Calculated properties

Q: What does PBEsol ΔSCF on r2SCAN+rVV10 geometries give for a C atom (bonded to N and 3 C) of intact adsorbed tBuNH2 on amorphous HfO2 with 6.7 OH per nm² (coverage 0.84 per nm²) (remark: not checked against measurements; one small patch, and a learned potential made the glass)?
A: The core-level C 1s binding-energy shift (relative to C bonded to N and 3 C in gaseous tBuNH2) is -0.56 eV.

Q: What does GGA-PBEsol give for the band of the Si-O stretch of O bonded to Hf and Si (mixed with the bend of OH bonded to Hf and Si; one mode per cell) at the reacting site after the step O-H* + HfCl4 → O-HfCl3* + HCl on α-quartz SiO2(10-10), vicinal silanol density 7.6 nm⁻² (A_cell = 1.3 nm²) (remark: not checked against measurements; the product may have lower forms; rough, from few k-points)?
A: The infrared intensity per cell, sum of the two in-plane polarizations is 700 km/mol.